[optB88-vdW//rev-vdW-DF2] Ir adatom on N-precovered Ir(111) (5.8 N/nm²), A = 1.03 nm² (remark: the same calculation in rev-vdW-DF2 missed its lab check on clean surfaces): formation energy (against Ir(s)) = 1.80 eV, change in adsorption energy from the clean surface (positive if weaker) = 0.07 eV
[r²SCAN+rVV10//rev-vdW-DF2] CH₃O adsorbate on Rh(111) with an existing adlayer of 1.9 C5H4Me per nm², A = 1.57 nm² (remark: the same calculation in rev-vdW-DF2 missed its lab check on clean surfaces; the slab's lower magnetic state isn't used): formation energy (against CH4(g), H2O(g) and H2(g)) = 0.98 eV
[r²SCAN] Si_Ga point defect close to the interface of amorphous Al₂O₃ on amorphous InGaZnO₄, 0.3 Å into the amorphous InGaZnO4 from interface 2, at a site bonded to 5 O, Fermi level at the VBM of amorphous InGaZnO4, against Si and α-Ga (remark: one site in one model; not checked against measurements): formation energy (charge +1) = -3.86 eV
[HISS] Cl_O defect in a-In-Ga-Zn-O with a cation ratio of In:Ga:Zn = 3:2:1, O site originally coordinated by two Ga (1.86, 1.95 Å) and one In (2.15 Å), Fermi level at the CBM, referenced to ½Cl₂ and ½O₂ (remark: a learned potential made the glass; not checked against measurements; one site in one model; includes a lasting rearrangement of the glass): formation energy (charge +1) = 1.11 eV
[RPBE//rev-vdW-DF2] adsorbed SiH₂CH₃ on iPr-dad-precovered (0.6 nm⁻²) Ni/Si-terminated NiSi(111), 1.54 nm² cell, iPr-dad: 1,4-diisopropyl-1,4-diazabutadiene (remark: the same calculation in rev-vdW-DF2 missed its lab check on clean surfaces): formation energy (against CH4(g), SiH4(g) and H2(g)) = -0.08 eV
[r²SCAN] C_Si defect near the SiO₂/4H-SiC interface, polar-face model 3, 5.1 Å into the amorphous SiO2 from interface 1, the Si face, (0001), of 4H-SiC against SiO2, at a site bonded to 4 O, Fermi level at the VBM of 4H-SiC, against graphite and Si (remark: one site in one model; includes a wider rearrangement of the stack; its depth differs with its charge; not checked against measurements): formation energy (charge -2) = 13.82 eV
[HSE] N_O defect in a-In-Ga-Zn-O with a cation ratio of In:Ga:Zn = 3:1:1, O site with d(O–Zn) = 1.92 Å and d(O–In) = 2.06, 2.08 Å in the defect-free cell, εF at CBM, μ = ½E(N₂) and ½E(O₂) (remark: a learned potential made the glass; not checked against measurements, and a related check on crystals missed; one site in one model; includes a lasting rearrangement of the glass): formation energy (charge +1) = 4.86 eV
[HSE] oxygen vacancy near the Al₂SiO₅/GaN(0001) interface, 3.3 Å into the amorphous Al2SiO5 from interface 1, the Ga face, (0001), of GaN against Al2SiO5, at a site bonded to 2 Al + 1 Si, Fermi level at the VBM of GaN, against O2 molecules (remark: one site in one model; not checked against measurements): formation energy (charge +1) = 4.48 eV, formation energy (charge 0) = 6.20 eV
[RPBE//rev-vdW-DF2] SiH₂CH₃ adsorbate on the Si termination of NbSi₂(101̄2) with an existing CH₃ adlayer (7.8 CH₃ nm⁻²), A = 1.53 nm² (remark: the same calculation in rev-vdW-DF2 missed its lab check on clean surfaces; the surface itself rearranges; the layer rearranges into a higher form than its reference, and a lower one may exist; an adsorbed state may be short-lived; may include a further rebuilding of the surface): formation energy (against CH4(g), SiH4(g) and H2(g)) = 1.21 eV, change in adsorption energy from the clean surface (positive if weaker) = 1.28 eV
[RPBE//rev-vdW-DF2] SiH₃SiH₂SiH₂ on Si-terminated CoSi₂(111) with 5.4 Co atoms per nm² preadsorbed, A = 1.12 nm² (remark: the same calculation in rev-vdW-DF2 missed its lab check on clean surfaces; an adsorbate has partly split): formation energy (against SiH4(g) and H2(g)) = -2.59 eV
[HSE06 (relaxed in HSE06)] F interstitial in amorphous Ga₂O₃, site where it relaxes to a fluoride ion in charge state -1, F coordinated to two Ga atoms at 1.89 and 1.97 Å, EF at the CBM, relative to ½F₂ (remark: a learned potential made the glass; not checked against measurements; one site in one model): formation energy (charge -1) = -4.02 eV
[r²SCAN+rVV10//rev-vdW-DF2] CH₃CHOH(ads) on Ru(0001) with an initial acetylacetonate coverage of 2.5 per nm², 1.59 nm² cell, acac: acetylacetonate (remark: the same calculation in rev-vdW-DF2 missed its lab check on clean surfaces): formation energy (against CH4(g), H2O(g) and H2(g)) = 1.52 eV
[optB88-vdW//rev-vdW-DF2] SiCH₃ adsorbed on the (010) surface of ScSi with mixed Sc/Si termination (lattice parameters c < a < b) (remark: the same calculation in rev-vdW-DF2 missed its lab check): formation energy (against CH4(g), SiH4(g) and H2(g)) = -0.12 eV
[r²SCAN] an O vacancy near the interface of HfO2/SiO2 on Si(110), 0.2 Å into the amorphous SiO2 from interface 1, the upper (110) face of Si against SiO2, at a site bonded to 2 Si, Fermi level at the VBM of Si, against O2 molecules (remark: one site in one model; not converged with the cell's size; not checked against measurements): formation energy (charge +2) = 7.16 eV, formation energy (charge -2) = 8.25 eV
[HSE] H interstitial near the amorphous HfO₂/amorphous SiO₂ interface, site in a-HfO₂ at 4.0 Å from interface no. 1, bound to 1 O in the +2 state and to 3 Hf in the -1 state, Fermi energy at the a-HfO₂ valence band edge, vs. H₂ molecules (remark: one site in one model; the H stays a proton, with its electrons on the stack's own atoms; not checked against measurements): formation energy (charge 0) = 2.32 eV
[HISS] Cl interstitial in amorphous In₂O₃, site where it relaxes to chloride at q = -1, with Cl–In bonds of 2.48 and 2.82 Å, Fermi level at the CBM, referenced to ½Cl₂ (remark: a learned potential made the glass; not checked against measurements; one site in one model): formation energy (charge -1) = -1.63 eV
[rev-vdW-DF2] Al(N(CH3)2)(iPr-amd) adsorbed on Al/Cu-terminated η2-CuAl(001) (axes b < c < a), iPr-amd: N,N'-diisopropylacetamidinate (remark: this method missed its lab check): formation energy (against Al(s), CH4(g), NH3(g) and H2(g)) = 5.37 eV
[rev-vdW-DF2] CH₃CO adsorbate on the Al/Ru-terminated RuAl(110) facet (remark: this method missed its lab check): formation energy (against CH4(g), H2O(g) and H2(g)) = 1.06 eV
[HISS] O vacancy near the o-Hf₀.₅Zr₀.₅O₂(100)/a-Al₂O₃ interface, 1.0 Å into the amorphous Al2O3 from interface 2, at a site bonded to 2 Al + 1 Zr, Fermi level at the VBM of orthorhombic Hf0.5Zr0.5O2, against O2 molecules (remark: one site in one model; not checked against measurements): formation energy (charge +1) = 2.32 eV, formation energy (charge 0) = 6.82 eV
[optB88-vdW//rev-vdW-DF2] SiH3SiH2 adsorbed on Ru/Si-terminated CsCl-type RuSi(110) precovered with 16.5 Ru per nm², A = 0.97 nm² (remark: the same calculation in rev-vdW-DF2 missed its lab check on clean surfaces; the program warned about an electronic state; an adsorbed state may be short-lived): formation energy (against SiH4(g) and H2(g)) = -2.21 eV
[DD-PBE0] interstitial F in amorphous In-Ga-Zn oxide (In:Ga:Zn = 1:3:2), at a site where it rests at charge -1 as a fluoride ion, with F bonded to Ga at 1.97 Å, Ga at 2.20 Å, Fermi level at the conduction band minimum, against ½F2 (remark: a learned potential made the glass; not checked against measurements; one site in one model): formation energy (charge -1) = -3.71 eV
[HISS] S replacing O near the interface of amorphous Al₂O₃ on a single MoS₂ layer, 3.6 Å into the amorphous Al2O3 from interface 1, at a site bonded to 3 Al, Fermi level at the VBM of monolayer MoS2, against orthorhombic S8 and O2 molecules (remark: one site in one model; not converged with the cell's size; not checked against measurements): formation energy (charge +1) = 3.72 eV
[RPBE//rev-vdW-DF2] atomic Al adsorbed on Al/Rh-terminated RhAl(110) precovered with 8.9 O per nm², A = 1.01 nm² (remark: the same calculation in rev-vdW-DF2 missed its lab check on clean surfaces; the surface itself rearranges; may include a further rebuilding of the surface): formation energy (against Al(s)) = -2.07 eV, change in adsorption energy from the clean surface (positive if weaker) = -1.71 eV
[HSE06 (relaxed in HSE06)] substitutional Cl on the O site in amorphous Ga-Zn-O (Ga:Zn = 5:1), relative to half a molecule each of Cl₂ and O₂, electron chemical potential at the CBM, O site originally bonded to Ga at 1.86, 1.86 and 1.95 Å (remark: a learned potential made the glass; not checked against measurements; one site in one model; includes a lasting rearrangement of the glass): formation energy (charge +1) = 2.16 eV